Zr₂HfGeO₈ (C222); MACE-MPA-0+D3(BJ) (machine-learned potential); energy of formation: -3.11 eV/atom
Ti₅Hf₂N₇ (C2/m), C2/m ordering, 43% unlike pairs; r2SCAN+rVV10 (remark: doubtful: it includes the strain energy of another functional's geometry); energy of formation: -2.04 eV/atom
ZnPbSeTe (Fmmm); DFT-LDA (remark: doubtful: it includes the strain energy of another functional's geometry); energy of formation: -0.02 eV/atom
TiHfO₂ (P321); DFT-LDA (remark: doubtful: it includes the strain energy of another functional's geometry); energy of formation: -3.03 eV/atom
PbK₂ClF₆ (Fm3̄m); DFT-LDA (remark: doubtful: it includes the strain energy of another functional's geometry); energy of formation: -2.03 eV/atom
SiGeN2O (P21); GGA-PBEsol; energy of formation: -1.14 eV/atom
GaCu₂Sr (R3̄m); r²SCAN; energy of formation: -0.28 eV/atom
HgMgF₄ (Cmmm); AM05 (remark: doubtful: it includes the strain energy of another functional's geometry); energy of formation: -2.32 eV/atom